SevenNet-l3i5+D3(BJ) (machine-learned potential) run on K2FeGeTe4 [I-42m], uniaxial [001] strain of -0.5% finished: mean atomic volume = 30.6 A^3/atom
PBEsol run on SrCaLa2Pt8 [C2/m] finished: mean atomic volume = 22.2 A^3/atom